Simulation summary

Task: estimate the r²SCAN result for a (1 1 0)-oriented surface of tetragonal AuNi [P4/nmm] (d_slab = 8.0 Å).
Answer: net magnetic moment 0.4 μB/atom

Task: estimate the PBEsol result for tetragonal Co2SrPAs [I4mm].
Answer: net magnetic moment 0.1 μB/atom

Task: estimate the PBEsol result for a (1 1 0)-oriented surface of tetragonal CuNiCoTi [P4mm] (d_slab = 8.4 Å).
Answer: net magnetic moment 0.1 μB/atom

Task: estimate the PBEsol result for Cr2WPt [Ama2].
Answer: net magnetic moment 0.2 μB/atom

Task: estimate the HISS result for rhombohedral RuVTe3 [R-3].
Answer: net magnetic moment 0.5 μB/atom

Q: What does r²SCAN give for the (110) surface of CrFe2Al [P4/mmm] (5.9 Å film) (remark: doubtful: the run may have ended in a false, metastable or unconverged electronic or spin state)?
A: The net magnetic moment is 1.7 μB/atom.

Q: What does SCAN give for cubic Co3Ni [Pm-3m]?
A: The net magnetic moment is 1.6 μB/atom.

Q: What does PBEsol give for hexagonal PtCoNi6 [P-6m2]?
A: The net magnetic moment is 0.7 μB/atom.